Simulation summary

Calculations on Pu4As3P [Pm-3m] with GGA-PBEsol yield a ΔH_mix relative to PuAs (Fm-3m) and PuP (Fm-3m) of 11.27 meV/atom, a Voigt-Reuss-Hill Poisson ratio ν_VRH of 0.249, a longitudinal acoustic velocity (polycrystalline average) of 3.728 km s⁻¹, a S-wave velocity of the polycrystalline material of 2.155 km s⁻¹ and a Debye temperature derived from elastic moduli of 249.1 K.